DFT results

1. Li interface diffusion at the Rh(111) ∥ α-Al2O3(0001) CSL interface (Al-terminated), matched at 3:1 surface cells, rotated by 30°, Al2O3 strained by -2.2% and -2.2%: DFT (r2SCAN) (remark: this method missed its lab check; an idealized interface; the cell's two interfaces act on each other across the thin layer) Li–V pair migration energy along [-101] (Rh sites) 1.61 eV, Li–V pair migration energy along [1-21] (Rh sites) 1.61 eV, activation energy for migration of the Li interstitial or interstitialcy along [-101] 1.16 eV, activation energy for migration of the Li interstitial or interstitialcy along [1-21] 1.16 eV